Task: estimate the optB88-vdW//r²SCAN+rVV10 result for the reaction O-H* + RuO4 → O-RuO3(OH)* on dried amorphous SiO2 surface exposing strained Si sites (free OH density 1.4 nm⁻²) (slab cell with a surface area of 1.45 nm²) (remark: r2SCAN+rVV10 missed its lab check on barriers; one patch of a glass that a learned potential made; the slab has a lower form).
Answer: reaction barrier from the adsorbed state 1.38 eV and transition-state level, with the zero of energy at the separated reactants 0.58 eV

Q: What does RPBE//r²SCAN+rVV10 give for the etch step (*Ge)(*Si)(*SiH)SiF + HF(g) + H2O(g) → (*Si)(*SiH)SiF2 + *GeH + H2O(g) (HF breaking the Si-Ge back bond, with H2O as the proton's relay; Ge in place of one of the site's Si neighbours) on dimer-reconstructed Si(100)-(2×1) surface with each dimer atom capped by one H (A = 1.18 nm² per surface cell) (remark: r2SCAN+rVV10 missed its lab check on barriers; a higher saddle may lie on the way; the saddle covers only a later part of the step)?
A: The energy barrier from the adsorbed state is 1.20 eV and the relative energy of the transition state, with the separated reactants as zero is 1.15 eV.